Simulation summary

crystal  system  theory  remark  result
TiCp(OMe)3 adsorbed on bare Cu(111)  coverage 1.14 per nm², intact  r2SCAN+rVV10  -  substrate deformation energy E_def,sub 0.12 eV; distortion energy of the adsorbate, E_dist,ads 0.27 eV; interaction energy between the distorted adsorbate and distorted surface -1.63 eV; nonlocal dispersion contribution to the adsorption energy -0.84 eV
pristine Ru(0001)  reaction SiMe2(nOct)(NMe2) → SiMe2(nOct)* + NMe2* (SiMe2(nOct)(NMe2) = (dimethylamino)dimethyl(octyl)silane), 1.57 nm² cell  RPBE//r2SCAN+rVV10  not checked against measurements  E(adsorbed products) − E(separated reactants), with the surface annealed 0.96 eV
tetragonal (P42/nmc) HfO2 with La on 6.25% of the cation sites, compensating vacancies on 1.56% of the O sites and uncompensated vacancies on 1.56% of the O sites  stress-free, one quasi-random Hf30La2O62 cell  r2SCAN+rVV10  not checked against measurements; the tetragonal cell is distorted, and is tetragonal only on average  shortest cell edge in the pseudocubic setting 5.110 Å; intermediate pseudo-cubic cell parameter 5.111 Å; longest cell edge in the pseudocubic setting 5.148 Å
[Cu(C3H2O4)(H2O)3] = [Cu(C3H2O4)(OH)(H2O)2]⁻ + H⁺ in aqueous solution  ligand, in any protonation state: malonate  ωB97M-V/SMD//B3LYP-D4 with no outer waters and a literature proton hydration energy  this method missed its lab check; the method's mean absolute error on like measurements is 4.1 log units  acid dissociation constant (pKa) at 25 °C 7.2; standard Gibbs free energy of reaction at 25 °C 41.1 kJ/mol